Calculated properties

DD-PBE0 on HSE06 geometries predicts that the complex formed by substitutional oxygen on the nitrogen site and a silicon antisite on the nitrogen site (ON–SiN) in β-silicon nitride [P63/m] (charge -1, spin 1/2, on the N site with 3 Si at a mean 1.74 Å and the N site with 3 Si at a mean 1.74 Å, about C1 symmetry, nucleus: Si with 3 N at 1.75 to 1.76 Å and 1 Si at 2.19 Å, 2.86 Å from the atom with the most spin) has a net spin on the atom (in its Voronoi cell) of 0.013 electrons.